Simulation summary

* rubidium osmium oxide Rb4OsO4 (C2/m): r2SCAN meta-GGA mean bond length between the Os site and its 4 nearest neighbours 1.906 angstrom